Calculated properties

crystal; symmetry; method; remark; net moment [μB/atom]
Y2RuTe2; P-3m1; r²SCAN+rVV10; the magnetic order is undecided; 0.00
CoRuAlSi; Pmma; r2SCAN meta-GGA; -; 0.00
NaSc7Zr2N10; R3m; DFT-LDA; -; 0.00
Pb3CuSiSe4Br3; P63; r2SCAN meta-GGA; -; 0.00
CaLaAlSiN4; Pca21; HSE06 hybrid DFT; -; 0.00
ordered Hf0.75Zr0.25N; P63/mmc; r2SCAN meta-GGA; -; 0.00
LaDy5Al6O18; Pmc21; r2SCAN meta-GGA; 4f moments left out; 0.00
Na2PdPtCuAg; P21/m; r2SCAN meta-GGA; -; 0.00
tsumoite (BiTe); -; r2SCAN meta-GGA; -; 0.00
Na7O3(OH); Cmc21; r²SCAN+rVV10; -; 0.00
Be3ZnGa4As4Te4; P2221; r²SCAN+rVV10; -; 0.00
La10Al2N5; P4/mmm; r2SCAN meta-GGA; -; 0.00